TASK gives the C_O-H complex near the amorphous Al<sub>2</sub>O<sub>3</sub>/bixbyite In<sub>2</sub>O<sub>3</sub>(001) interface (site in bixbyite In<sub>2</sub>O<sub>3</sub>, depth 2.5 Å, origin at interface 1) (remark: one site in one model; a metastable level in HSE06; the passivant doesn't stay bonded at the defect; includes a wider rearrangement of the stack; an unsure charge correction; its depth differs with its charge; the same calculation in HSE06 missed its lab check) a transition level above valence band of bixbyite In2O3 (+7/+5) of 2.10 eV.